[transition-state theory on optB88-vdW//r2SCAN+rVV10 (no better than guessing on published processes)] Pt(111) (bare) versus SiOCH, represented by methylated amorphous SiO2 with 2.8 Si–CH3 and 1.4 OH per nm², initial uptake of tricarbonyl(2,3-dimethylbutadiene)ruthenium with no inhibitor, precursor at 10 Pa (remark: r2SCAN+rVV10 missed its lab check on sticking probabilities; first steps on ideal surfaces, not a film's selectivity; one patch of a glass that a learned potential made; the slab may have a lower form; this approach missed its lab check on selectivity; uptake on Pt(111) may be too high; uptake on SiOCH may be too low): lg of the substrate-to-substrate uptake rate ratio, Pt(111) divided by SiOCH, T = 150 °C = 10.5